Calculations on diffusion of oxygen atoms along the Σ9 coincidence-site-lattice symmetric tilt boundary (114)[1-10] in fcc copper with r²SCAN (remark: this method missed its lab check) yield a segregation energy relative to the most stable site in bulk Cu (negative = favourable) of -0.69 eV.